formula & symmetry & case & functional & remark & transition level above valence band (+3/+2) [eV] & transition level below conduction band (+3/+2) [eV] & transition level above valence band (+2/+1) [eV] & transition level below conduction band (+2/+1) [eV] & transition level above valence band (+1/0) [eV] & transition level below conduction band (+1/0) [eV] \\
\hline
orthorhombic WO$_{2}$Cl$_{2}$ & Pmc2$_{1}$, orthorhombic & Se on the Cl site (Se$_{Cl}$) & r2SCAN+rVV10 with HSE06 band edges & further charges may be stable & 1.15 & 2.05 & 1.29 & 1.91 & 2.09 & 1.11 \\